Computed values

With HSE06@PBE, we obtain for O2PbZn in P4mm, tetragonal (external pressure of 3 GPa) a computed smallest valence-to-conduction band gap at the same k-point of 3.068 eV.

With HSE06@PBE, we obtain for Sr2PbZrO6 in Fm-3m (at 2.5 GPa) a computed smallest valence-to-conduction band gap at the same k-point of 4.668 eV.

With PBEsol, we obtain for CuAu-ordered Ga2PAs in P-4m2 (+1% uniaxial strain along [001], other dimensions held) a computed smallest valence-to-conduction band gap at the same k-point of 0.958 eV. Experimentally, GaP0.5As0.5 (alloy, F-43m) has a smallest direct gap of 2.04 eV (polycrystal, 1e+17 carriers per cm³, 300 K, electroreflectance).

Calculations on ordered Na0.5Li0.5Br in P4/mmm, tetragonal with HSE06 yield a computed smallest valence-to-conduction band gap at the same k-point of 5.755 eV.